DFT results

MgCd₂ZnS₄ [P3m1] by DFT (PBEsol) => hole effective mass (harmonic mean over directions) 0.448 m_e, G_VRH 19.35 GPa, Young's modulus (Voigt–Reuss–Hill average) 52.70 GPa, C11 88.90 GPa, C12 51.26 GPa
RbAu₃Se₂ [P3̄m1], +1.2% biaxial strain in the (0001) plane by revPBE => hole effective mass (harmonic mean over directions) 0.624 m_e, E_strained − E_unstrained 0.575 meV/atom, average in-plane normal stress (+ tensile, − compressive) 0.251 GPa
SnSi₆Ge₇ [R3], +1.6% biaxial strain in the (0001) plane by GFN1-xTB (tight binding) (remark: doubtful: the result may have an error that comes from the set-up or the analysis) => hole effective mass (harmonic mean over directions) 0.197 m_e
Ga₄Al₂P₅Sb [Cm] by DFT (PBEsol) => hole effective mass (harmonic mean over directions) 0.202 m_e
Pt₃ZnO₆ [Cmmm], +1% uniaxial strain along [100] by DFT (PBEsol) (remark: doubtful) => hole effective mass (harmonic mean over directions) 0.852 m_e
Zn₂SO [Cm] by GLLB-SC (remark: doubtful) => hole effective mass (harmonic mean over directions) 0.633 m_e
CdZnS₂ [P3m1], +3% biaxial strain in the (0001) plane, other dimensions held by DFT (LDA) => hole effective mass (harmonic mean over directions) 0.319 m_e
InAlO₃ [P6₃/mmc], at 4.5 GPa by DFT (PBE) => hole effective mass (harmonic mean over directions) 1.472 m_e
CdS [P6₃mc], +1% biaxial strain in the (10-10) plane by revPBE => hole effective mass (harmonic mean over directions) 0.348 m_e [observed: unstrained CdS (wurtzite, zincblende): hole mass = 0.8 m_e (300 K)]
Al₅P₃As₂ [R3m] by DFT (PBEsol) => hole effective mass (harmonic mean over directions) 0.300 m_e
Th₂CeO₆ [Immm] by r2SCAN+D4 (remark: doubtful) => hole effective mass (harmonic mean over directions) 1.283 m_e
gamma-MgH₂, +2% biaxial strain in the (001) plane, other dimensions held by TPSS => hole effective mass (harmonic mean over directions) 1.076 m_e
SiGeO₄ [P1], at 4 GPa by DFT (r2SCAN) => hole effective mass (harmonic mean over directions) 2.336 m_e
Cu2ScAlO4 [P-3m1] by DFT (PBEsol) (remark: doubtful) => hole effective mass (harmonic mean over directions) 1.067 m_e
CO2 [Fddd] by PBE+D3 => hole effective mass (harmonic mean over directions) 1.236 m_e
LuNbO₄ [P4̄m2], at 4 GPa by DFT (r2SCAN) => hole effective mass (harmonic mean over directions) 1.456 m_e
TiSi₃O₈ [R3m], -4.5% uniaxial strain along [1-100], other dimensions held by DFT (PBEsol) (remark: doubtful) => hole effective mass (harmonic mean over directions) 1.855 m_e
NaCuS [P4/nmm], +3% biaxial strain in the (001) plane, other dimensions held by DFT (r2SCAN) => hole effective mass (harmonic mean over directions) 0.515 m_e, E_strained − E_unstrained 10.73 meV/atom, average in-plane normal stress (+ tensile, − compressive) 3.307 GPa
Sc₂Ge₂Se₅ [P3̄m1] by DFT (PBE) => hole effective mass (harmonic mean over directions) 0.601 m_e
Cd₃ZnS₄ [Cm] by DFT (r2SCAN) => hole effective mass (harmonic mean over directions) 0.427 m_e
Ge3TiO8 [P2/m], on the lattice of Ge3HfO8 by DFT (PBEsol) => hole effective mass (harmonic mean over directions) 1.505 m_e
In₂GaYN₄ [Pm], +1% uniaxial strain along [001] by DFT (r2SCAN) (remark: doubtful) => hole effective mass (harmonic mean over directions) 1.863 m_e
HfZr4O10 [I4/m], +1.5% biaxial strain in the (001) plane, other dimensions held by DFT (LDA) => hole effective mass (harmonic mean over directions) 0.697 m_e
YLuO3 [R-3c] by DFT (PBE) => hole effective mass (harmonic mean over directions) 0.846 m_e
Ag₅Cl₃Br₂ [Immm] by DFT (PBE) (remark: doubtful) => hole effective mass (harmonic mean over directions) 0.611 m_e
Mg₈S₄Te₃Se [P3m1] by DFT (PBE) (remark: doubtful) => hole effective mass (harmonic mean over directions) 0.503 m_e
CdZnGeO4 [Pmma] by DFT (PBEsol) (remark: doubtful) => hole effective mass (harmonic mean over directions) 3.032 m_e
Sc₂InGaO₆ [R3], -0.75% biaxial strain in the (0001) plane by GLLB-SC (remark: doubtful) => hole effective mass (harmonic mean over directions) 2.514 m_e
TaVO₅ [P2₁/m], -0.5% uniaxial strain along [100] by DFT (PBEsol) => hole effective mass (harmonic mean over directions) 2.589 m_e, E_strained − E_unstrained 0.270 meV/atom, uniaxial stress σ (positive in tension) -1.057 GPa
InAlP2 [P3m1] by DFT (PBEsol) => hole effective mass (harmonic mean over directions) 0.257 m_e
Cd₃Be₃S₅Se [P3m1], +2% uniaxial strain along [0001] by DFT (PBEsol) => hole effective mass (harmonic mean over directions) 0.545 m_e, E_strained − E_unstrained 3.027 meV/atom, uniaxial stress σ (positive in tension) 2.584 GPa
PHF₂ [P2₁2₁2₁], -2.25% biaxial strain in the (001) plane by rev-vdW-DF2 (remark: doubtful) => hole effective mass (harmonic mean over directions) 1.372 m_e